First-principles data

r2SCAN meta-GGA run on interface between Si₄O₅N₂ and Si(001), Si dangling bond (backed by three Si, a centre of the Pb family) with added OH near the interface, 0.9 Å from interface 1 on the Si side (remark: one site in one model; the site was built around H, so may be tight; a lower structure may be missing; not checked against measurements) finished: OH binding energy (positive = bound) vs. the free radical, charge state 0 before and after = 3.88 eV, binding energy (positive if bound) relative to a free OH radical (Fermi level at the VBM of Si) = 3.88 eV, binding energy (positive if bound) relative to a free OH radical (Fermi level at mid-gap of Si) = 3.88 eV, binding energy (positive if bound) relative to a free OH radical (Fermi level at the CBM of Si) = 3.88 eV
HSE06 hybrid DFT run on Si dangling bond (backed by two Si and one O) with added OH near the interface of La-doped HfO2/SiO2 on Si(001), 0.4 Å deep in Si, interface 4, bottom Si(001)/SiO₂ interface (remark: one site in one model; the site was built around H, so may be tight; a lower structure may be missing; not checked against measurements) finished: OH binding energy (positive = bound) vs. the free radical, charge state 0 before and after = 5.17 eV, binding energy (positive if bound) relative to a free OH radical (Fermi level at the VBM of Si) = 4.91 eV, binding energy (positive if bound) relative to a free OH radical (Fermi level at mid-gap of Si) = 5.17 eV, binding energy (positive if bound) relative to a free OH radical (Fermi level at the CBM of Si) = 5.17 eV
r2SCAN meta-GGA run on a Ga dangling bond (backed by three As) with added OH near the interface of Al2O3 on In0.5Ga0.5As(110), 0.8 Å into the In0.5Ga0.5As from interface 2, the lower (110) face of In0.5Ga0.5As against Al2O3 (remark: one site in one model; the site was built around H, so may be tight; a lower structure may be missing; the passivant also bonds to other atoms; includes a wider rearrangement of the stack; not checked against measurements) finished: OH binding energy (positive = bound) vs. the free radical, charge state 0 before and after = 5.39 eV, binding energy (positive if bound) relative to a free OH radical (Fermi level at the VBM of In0.5Ga0.5As) = 4.48 eV, binding energy (positive if bound) relative to a free OH radical (Fermi level at mid-gap of In0.5Ga0.5As) = 4.57 eV, binding energy (positive if bound) relative to a free OH radical (Fermi level at the CBM of In0.5Ga0.5As) = 4.67 eV
HSE06 hybrid DFT run on Si dangling bond (backed by three Si) with added OH near the interface of Al2O3 on Si(001), 0.9 Å deep in Si, interface 1, top Al₂O₃/Si(001) interface (remark: one site in one model; the site was built around H, so may be tight; a lower structure may be missing; the passivant also bonds to other atoms; not checked against measurements) finished: OH binding energy (positive = bound) vs. the free radical, charge state 0 before and after = 4.52 eV, binding energy (positive if bound) relative to a free OH radical (Fermi level at the VBM of Si) = 4.47 eV, binding energy (positive if bound) relative to a free OH radical (Fermi level at mid-gap of Si) = 4.52 eV, binding energy (positive if bound) relative to a free OH radical (Fermi level at the CBM of Si) = 3.98 eV
r2SCAN meta-GGA run on Ga dangling bond (backed by three N) with added OH near the interface of Al2O3 on Al0.25Ga0.75N(0001), interface 1 (Al₂O₃ on Ga-polar Al₀.₂₅Ga₀.₇₅N(0001)), 0.8 Å into the Al₀.₂₅Ga₀.₇₅N (remark: one site in one model; the site was built around H, so may be tight; a lower structure may be missing; the passivant also bonds to other atoms; not checked against measurements) finished: OH binding energy (positive = bound) vs. the free radical, charge state 0 before and after = 4.47 eV, binding energy (positive if bound) relative to a free OH radical (Fermi level at the VBM of Al0.25Ga0.75N) = 2.16 eV, binding energy (positive if bound) relative to a free OH radical (Fermi level at mid-gap of Al0.25Ga0.75N) = 3.61 eV, binding energy (positive if bound) relative to a free OH radical (Fermi level at the CBM of Al0.25Ga0.75N) = 4.39 eV
r2SCAN meta-GGA run on Ge dangling bond (backed by three Ge) with added OH near the interface of Al2O3 on Ge(001), 0.5 Å deep in Ge, interface 2, bottom Ge(001)/Al₂O₃ interface (remark: one site in one model; the site was built around H, so may be tight; a lower structure may be missing; not checked against measurements) finished: OH binding energy (positive = bound) vs. the free radical, charge state 0 before and after = 3.69 eV, binding energy (positive if bound) relative to a free OH radical (Fermi level at the VBM of Ge) = 3.57 eV, binding energy (positive if bound) relative to a free OH radical (Fermi level at mid-gap of Ge) = 3.43 eV, binding energy (positive if bound) relative to a free OH radical (Fermi level at the CBM of Ge) = 3.30 eV
r2SCAN meta-GGA run on a Si dangling bond (backed by three O) with added OH near the interface of SiO2 on Si0.75Ge0.25(110) strained to Si, 4.3 Å into the amorphous SiO2 from interface 2 (remark: one site in one model; the site was built around H, so may be tight; a lower structure may be missing; not checked against measurements) finished: OH binding energy (positive = bound) vs. the free radical, charge state 0 before and after = 6.02 eV, binding energy (positive if bound) relative to a free OH radical (Fermi level at the VBM of Si0.75Ge0.25) = 5.73 eV, binding energy (positive if bound) relative to a free OH radical (Fermi level at mid-gap of Si0.75Ge0.25) = 6.00 eV, binding energy (positive if bound) relative to a free OH radical (Fermi level at the CBM of Si0.75Ge0.25) = 6.02 eV